Calculated properties

AM05 gives Ga2AlSb2As (Imm2, no. 44) a direction-averaged hole mass m_h (harmonic mean) of 0.098 m0.

PET-MAD-S 1.6 (machine-learned potential) predicts that InAlSe3 (Cc, no. 9) has a mean atomic volume of 27.7 Å³/atom.